HSE06-D3(BJ)//r2SCAN+rVV10 with a ωB97M-V cluster correction run on Ge(110) with a monolayer of H (one on each outermost Ge atom), etch step (*Ge)(*GeH)2GeH + HF(g) + H2O(g) → (*GeH)2GeHF + *GeH + H2O(g) (HF breaking the Ge-Ge back bond, with H2O as the proton's relay), 1.36 nm² supercell (remark: not checked against measurements) finished: energy of co-adsorption of both molecules prior to reaction (exothermic negative) = -0.62 eV, overall reaction energy (isolated reactants to isolated products) = 0.25 eV, reaction energy before product desorption (relative to isolated reactants) = 0.18 eV, desorption energy of the gas-phase product = 0.07 eV
r2SCAN molecular dynamics run on monolayer WSe2, one impact of a neutral 25 eV H atom, incidence 0° from the normal, target 0.1 Å from the outermost W, straight path 1.84 Å and 1.87 Å from two Se atoms at the top, T_slab = 0 K, depth counted down from the host's highest atom, negative above (remark: one trajectory, not a mean) finished: kinetic energy of the substrate at t = 51.7 fs = 0.25 eV
rev-vdW-DF2 run on reaction Rh(acac)(cod)* + O* → Rh(cyclo[CH2CH2CHCHCH2CHCHCH])(acac)* + OH* on Rh(111) precovered with 5.1 O per nm², 1.57 nm² cell, acac: acetylacetonate, cod: 1,5-cyclooctadiene (remark: this method missed its lab check on clean surfaces' barriers) finished: activation energy relative to the separately adsorbed reactants = 1.23 eV
ωB97M-V//ωB97X-D3(BJ) run on gas-phase ion-pair formation e⁻ + La(NEtMe)2(OH) → La(NEtMe)2⁺ (rearranged) + OH⁻ + e⁻ (remark: not checked against measurements) finished: thermodynamic threshold (T = 0 K) = 7.99 eV
r2SCAN run on α-quartz silica, B(i) defect, M_tot = 1 μ_B at q = 0, M_tot = 0 μ_B at q = -1, metastable state at q = 0 (remark: one charge is never the lowest (negative U); one vibration describes it poorly; such barriers missed their lab check, and real ones can be far lower) finished: ΔE_b for hole capture, q = -1 (classical, from potential energy curves along the configuration coordinate) = 2.12 eV, hole capture barrier from Marcus theory (initial charge state -1) = 0.59 eV
PBEsol on HSE06 geometries run on As-terminated In0.5Ga0.5As(001)/Al2O3 heterostructure, As dangling bond (backed by one As, one Ga and one In) with S in place of the As (charge -2; 1.0 Å into the In0.5Ga0.5As from the interface; nearest its centre are S at 0.0 Å, Ga at 2.3 Å and In at 2.5 Å) in a stack (remark: atoms' shifts narrowly missed their lab check; one small model of the interface; the alloy is an ordered stand-in; includes a wider rearrangement of the stack) finished: initial-state contribution to the defect-induced O 1s binding-energy shift of an atom 4.2 Å from the defect's center = -0.45 eV, initial-state contribution to the defect-induced As 3d binding-energy shift of an atom 4.3 Å from the defect's center = -0.39 eV, initial-state contribution to the defect-induced Al 2p binding-energy shift of an atom 4.4 Å from the defect's center = -0.47 eV, initial-state contribution to the defect-induced As 3d binding-energy shift of an atom 4.5 Å from the defect's center = -0.26 eV
r2SCAN ΔSCF on r2SCAN+rVV10 geometries run on clean NiSi(010) (Pnma setting, b the shortest axis), C atom (bonded to 3 H and N; one of 4 alike) of intact adsorbed W(NtBu)2(NMe2)2, at a coverage of 0.44/nm² (remark: its lab check passed, but had no case like this; the thin slab distorts; the surface is metastable, as it has a lower form; partly dissociated, with a bond stretched by over 18%) finished: BE(C 1s) relative to the Fermi edge with single-line experimental calibration = 285.51 eV
HSE06 on r2SCAN geometries run on BAs (F-43m) with a substitutional germanium concentration of 1.1×10²¹ cm⁻³ (3.12% of the arsenic sublattice), periodically doped with neutral impurities, r2SCAN cell parameters from before doping, excluding SOC (remark: not checked against measurements) finished: ΔE_V on doping (host-core aligned) = 0.176 eV, Bloch character retained by the valence band edge = 97 %, Ge character of the VBM = 4.0 %, host-core-aligned shift of the conduction band minimum (CBM) with doping = 0.075 eV, unfolded spectral weight of the conduction band minimum = 99 %, Ge share of the CB edge = 1.1 %
RPBE on r2SCAN+rVV10 geometries run on a shorted capacitor of polar (Pca21) HfO2 (001) between Mo(110) electrodes, 8 cation planes thick, bcc Mo strained to fit the film, abrupt single-domain model, polarization counted from cubic fluorite, with 1/2 N added for each outermost cation at its top interface, at the bottom electrode (remark: the same calculation in r2SCAN+rVV10 missed its lab check; includes any change in the interface's bonding) finished: electron barrier change ΔΦ_n upon polarization switching (away from the electrode minus toward it) = -0.45 eV
r2SCAN run on zeta-niobium pentoxide, K(Nb) defect finished: Bader charge of the K atom in charge state +4 = 0.88 e, Bader charge of the K atom in charge state +3 = 0.87 e, Bader charge of the K atom in charge state 0 = 0.85 e, Bader charge of the K atom in charge state -1 = 0.85 e, Bader charge of the K atom in charge state -2 = 0.84 e, Bader charge of the K atom in charge state -4 = 0.83 e
r2SCAN run on amorphous In-Zn-O with In:Zn = 1:2, Zn atom (bonded to 4 O; 3.16 Å from the defect) at an O vacancy holding one H (charge +1; as H on metal; the missing O was bonded to 4 Zn; nearest metals Zn at 1.9 Å, Zn at 1.9 Å, Zn at 2.4 Å, Zn at 3.1 Å and Zn at 3.2 Å) (remark: such values missed their lab check; a learned potential made the glass) finished: ⁶⁷Zn C_Q = -22.1 MHz, electric field gradient asymmetry parameter = 0.17
HSE06-D3//r2SCAN+rVV10 run on GeH4 adsorbed on amorphous HfO2 with 6.7 F per nm², coverage 0.84 per nm², intact (remark: not checked against measurements; one small patch, and a learned potential made the glass; the surface is metastable, as it has a lower form) finished: E_ads (negative for stable adsorption) = -0.59 eV